Calculated properties

the gas-phase dissociative ionization e⁻ + TaCl4(NiPr2) → TaCl4⁺ + NiPr2 + 2 e⁻ by PBE0-D3(BJ)//ωB97X-D3(BJ) (remark: not checked against measurements) => 0 K thermochemical limit for the reaction 10.35 eV
bixbyite yttrium(III) oxide, nitrogen–vacancy defect pair (N_O–V_Y), charge +4, C1 symmetry, local vibrational mode: the 5th highest of 6, mostly of atoms other than the defect's N by r2SCAN => modal KE fraction (O neighbour, 1.27 Å from defect N) 0.39, modal KE fraction (O neighbour, 1.26 Å from defect N) 0.29, modal KE fraction (O neighbour, 1.24 Å from defect N) 0.24, KE(defect N)/KE(mode) 0.07
tin diffusion in the Mo lattice by r2SCAN (remark: this method missed its lab check) => relative energy of substitutional Sn, referenced to the most stable Sn state there 0.00 eV, E(Sn_Mo + V_Mo pair) − E(most stable Sn state there) 2.40 eV
a free-standing (111) film of 5 cation layers cut from cubic (Fm-3m) HfO2, with 1 HF taken up on each face per 44 Å² cell by one-shot HSE06 on r2SCAN+rVV10 orbitals and geometries (remark: not checked against measurements) => relative energy of the parent bulk polymorph, referenced to bulk monoclinic P21/c 238.1 meV per cation
Cu-for-Ir substitution at the coincidence-site-lattice interface of IrAl(110) with O-terminated α-quartz SiO2(0001), solute on an Ir site 1.7 Å from the interface, one per 1.27 nm², 10:6 cell match, 0° rotation, SiO2 strain 1.4% and -0.6% by r2SCAN (remark: not checked against measurements; an idealized interface, with no sites tried inside the SiO2; the partner has distorted; the host has moments that may be an artifact) => solute binding energy relative to a substitutional site in bulk IrAl, negative if bound -0.66 eV
anatase TiO2 with 1 Pb for Ti and 2 Ta for Ti in 16 formula units, lowest arrangement found, stress-free, space group P1, the ideal anatase cell's axes a ≤ b by PBEsol (remark: not checked against measurements) => a 3.788 angstrom, b-axis lattice constant 3.798 angstrom, unit cell parameter c 10.153 angstrom, V/Z 36.51 Å^3, largest deviation of α, β or γ from 90° 0.3 degrees
BN (boron nitride) in F-43m, cubic, manganese substituting for boron, charge +1, spin 1/2, about D2d symmetry, nucleus: B with 4 N at 1.54 to 1.57 Å, 2.62 Å from the atom with the most spin, mean of 8 alike by HSE06 (remark: in a test radical the isotropic part was over 25% off the all-electron value) => isotropic hyperfine parameter a for ¹¹B 3.52 MHz, axial part b of the boron-11 hyperfine tensor (where A∥ = a + 2b) 1.54 MHz
Mo3Al in Pm-3n, K on Mo's site by optB86b-vdW on r2SCAN geometries (remark: not checked against measurements) => solution energy of K relative to bulk K and bulk Mo 6.63 eV